Task: estimate the HSE result for the complex formed by a calcium monovacancy and yttrium on the calcium site (VCa–YCa) in CaF2 (calcium fluoride) in Fm-3m (lowest formation energy configuration for each q) (remark: not checked against measurements).
Answer: algebraically smallest eigenvalue of Pij, the elastic dipole tensor, in the -1 charge state with EF at the valence-band edge (positive if the crystal expands) 5.4 eV, middle principal elastic dipole moment at charge -1, Fermi level at VBM (sign convention: positive expands the crystal) 5.6 eV and maximum eigenvalue of the elastic dipole tensor Pij for q = -1 and EF = E_VBM (positive = expansive) 6.2 eV

Task: estimate the HSEsol result for the complex formed by beryllium on the silicon site and beryllium on the silicon site (BeSi–BeSi) in 4H-silicon carbide (lowest formation energy configuration for each q) (remark: not checked against measurements).
Answer: P_min (q = 0), lowest principal value of the elastic dipole tensor Pij (P > 0 for expansion) -7.6 eV, intermediate eigenvalue of the elastic dipole tensor in charge state 0 (positive for lattice expansion) -2.0 eV and largest eigenvalue of the defect force-dipole tensor at charge 0 (positive when the defect expands the lattice) 6.2 eV

Task: estimate the GGA-PBEsol result for a germanium interstitial (Ge_i) in HfSiO4 (hafnium orthosilicate) in I41/amd (ground-state configuration along the migration path) (remark: depends on the cell's size; a rival form or path lies close; not checked against measurements).
Answer: algebraically smallest eigenvalue of Pij, the elastic dipole tensor, in the +4 charge state with EF at the valence-band edge (positive if the crystal expands) 18.6 eV, middle principal elastic dipole moment at charge +4, Fermi level at VBM (sign convention: positive expands the crystal) 22.5 eV and maximum eigenvalue of the elastic dipole tensor Pij for q = +4 and EF = E_VBM (positive = expansive) 27.4 eV

Q: What does DD-r²SCAN give for Fe on Ga's site next to Si on Ga's site in beta-Ga2O3 in C2/m (in its lowest form at each charge) (remark: the supercell may bias an open shell's anisotropy; not checked against measurements)?
A: The P_min (q = 0), lowest principal value of the elastic dipole tensor Pij (P > 0 for expansion) is -2.1 eV, the intermediate eigenvalue of the elastic dipole tensor in charge state 0 (positive for lattice expansion) is 0.7 eV and the largest eigenvalue of the defect force-dipole tensor at charge 0 (positive when the defect expands the lattice) is 2.6 eV.

Task: estimate the r²SCAN result for the complex formed by tin on the indium site and carbon on the oxygen site (SnIn–CO) in c-indium sesquioxide (lowest formation energy configuration for each q) (remark: the supercell may bias an open shell's anisotropy; not checked against measurements).
Answer: P_min (q = 0), lowest principal value of the elastic dipole tensor Pij (P > 0 for expansion) 2.4 eV, intermediate eigenvalue of the elastic dipole tensor in charge state 0 (positive for lattice expansion) 2.9 eV and largest eigenvalue of the defect force-dipole tensor at charge 0 (positive when the defect expands the lattice) 5.6 eV

Q: What does DD-r²SCAN give for platinum on the gallium site (PtGa) in CuAu-I ordered InGaAs2 in P-4m2 (alloy with ordered site occupancies, energetically preferred defect structure taken separately for each charge) (remark: not checked against measurements)?
A: The algebraically smallest eigenvalue of Pij, the elastic dipole tensor, in the -1 charge state with EF at the valence-band edge (positive if the crystal expands) is -6.4 eV, the middle principal elastic dipole moment at charge -1, Fermi level at VBM (sign convention: positive expands the crystal) is 1.2 eV and the maximum eigenvalue of the elastic dipole tensor Pij for q = -1 and EF = E_VBM (positive = expansive) is 1.2 eV.

Task: estimate the HSE result for the complex formed by interstitial nitrogen and yttrium on the aluminum site (N_i–Y_Al) in 2H-aluminum nitride (lowest formation energy configuration for each q) (remark: not checked against measurements).
Answer: P_min (q = 0), lowest principal value of the elastic dipole tensor Pij (P > 0 for expansion) 17.1 eV, intermediate eigenvalue of the elastic dipole tensor in charge state 0 (positive for lattice expansion) 34.6 eV and largest eigenvalue of the defect force-dipole tensor at charge 0 (positive when the defect expands the lattice) 36.2 eV

Q: What does HSEsol give for In on Hf's site next to Ta on Hf's site in monoclinic HfO2 in P21/c (in its lowest form at each charge) (remark: the supercell may bias an open shell's anisotropy; not checked against measurements)?
A: The algebraically smallest eigenvalue of Pij, the elastic dipole tensor, in the +1 charge state with EF at the valence-band edge (positive if the crystal expands) is -4.1 eV, the middle principal elastic dipole moment at charge +1, Fermi level at VBM (sign convention: positive expands the crystal) is -0.2 eV and the maximum eigenvalue of the elastic dipole tensor Pij for q = +1 and EF = E_VBM (positive = expansive) is 1.7 eV.

Q: What does r²SCAN give for the complex formed by titanium on the hafnium site and gallium on the hafnium site (TiHf–GaHf) in HfZrO4 (HZO) in Pc (alloy with ordered site occupancies, energetically preferred defect structure taken separately for each charge) (remark: not checked against measurements)?
A: The algebraically smallest eigenvalue of Pij, the elastic dipole tensor, in the -1 charge state with EF at the valence-band edge (positive if the crystal expands) is -7.8 eV, the middle principal elastic dipole moment at charge -1, Fermi level at VBM (sign convention: positive expands the crystal) is -4.2 eV and the maximum eigenvalue of the elastic dipole tensor Pij for q = -1 and EF = E_VBM (positive = expansive) is 2.1 eV.

Q: What does HSE give for a bromine interstitial (Br_i) in cubic boron arsenide (ground-state configuration along the migration path) (remark: a rival form or path lies close; not checked against measurements)?
A: The algebraically smallest eigenvalue of Pij, the elastic dipole tensor, in the -1 charge state with EF at the valence-band edge (positive if the crystal expands) is 9.5 eV, the middle principal elastic dipole moment at charge -1, Fermi level at VBM (sign convention: positive expands the crystal) is 10.7 eV and the maximum eigenvalue of the elastic dipole tensor Pij for q = -1 and EF = E_VBM (positive = expansive) is 54.0 eV.

Q: What does HSE give for a boron interstitial (B_i) in zinc blende aluminum arsenide in F-43m (ground-state configuration along the migration path) (remark: a rival form or path lies close; not checked against measurements)?
A: The algebraically smallest eigenvalue of Pij, the elastic dipole tensor, in the -1 charge state with EF at the valence-band edge (positive if the crystal expands) is 6.2 eV, the middle principal elastic dipole moment at charge -1, Fermi level at VBM (sign convention: positive expands the crystal) is 6.7 eV and the maximum eigenvalue of the elastic dipole tensor Pij for q = -1 and EF = E_VBM (positive = expansive) is 10.6 eV.

Task: estimate the HSE result for the complex formed by substitutional selenium and substitutional nitrogen (SeSi–NSi) in c-silicon (lowest formation energy configuration for each q).
Answer: algebraically smallest eigenvalue of Pij, the elastic dipole tensor, in the +1 charge state with EF at the valence-band edge (positive if the crystal expands) -18.2 eV, middle principal elastic dipole moment at charge +1, Fermi level at VBM (sign convention: positive expands the crystal) -18.2 eV and maximum eigenvalue of the elastic dipole tensor Pij for q = +1 and EF = E_VBM (positive = expansive) 5.8 eV

Q: What does DD-r²SCAN give for substitutional platinum (PtGe) in diamond-cubic germanium in Fd-3m (lowest formation energy configuration for each q) (remark: the spin is unsure)?
A: The algebraically smallest eigenvalue of Pij, the elastic dipole tensor, in the -1 charge state with EF at the valence-band edge (positive if the crystal expands) is -6.2 eV, the middle principal elastic dipole moment at charge -1, Fermi level at VBM (sign convention: positive expands the crystal) is -1.2 eV and the maximum eigenvalue of the elastic dipole tensor Pij for q = -1 and EF = E_VBM (positive = expansive) is 7.4 eV.

Task: estimate the r²SCAN result for B on Ga's site next to a vacancy of Ga in wurtzite GaN in P63mc (in its lowest form at each charge) (remark: not checked against measurements).
Answer: algebraically smallest eigenvalue of Pij, the elastic dipole tensor, in the -2 charge state with EF at the valence-band edge (positive if the crystal expands) -16.1 eV, middle principal elastic dipole moment at charge -2, Fermi level at VBM (sign convention: positive expands the crystal) -10.9 eV and maximum eigenvalue of the elastic dipole tensor Pij for q = -2 and EF = E_VBM (positive = expansive) -9.9 eV

Q: What does r²SCAN give for the complex formed by niobium on the zirconium site and lanthanum on the zirconium site (NbZr–LaZr) in monoclinic zirconium oxide in P21/c (lowest formation energy configuration for each q) (remark: the supercell may bias an open shell's anisotropy; not checked against measurements)?
A: The algebraically smallest eigenvalue of Pij, the elastic dipole tensor, in the -1 charge state with EF at the valence-band edge (positive if the crystal expands) is 8.2 eV, the middle principal elastic dipole moment at charge -1, Fermi level at VBM (sign convention: positive expands the crystal) is 14.5 eV and the maximum eigenvalue of the elastic dipole tensor Pij for q = -1 and EF = E_VBM (positive = expansive) is 18.9 eV.

Q: What does DD-r²SCAN give for the complex formed by a hydrogen interstitial and chlorine on the tellurium site (H_i–Cl_Te) in zinc blende ZnTe (lowest formation energy configuration for each q) (remark: not checked against measurements)?
A: The P_min (q = 0), lowest principal value of the elastic dipole tensor Pij (P > 0 for expansion) is -5.5 eV, the intermediate eigenvalue of the elastic dipole tensor in charge state 0 (positive for lattice expansion) is -0.5 eV and the largest eigenvalue of the defect force-dipole tensor at charge 0 (positive when the defect expands the lattice) is 3.1 eV.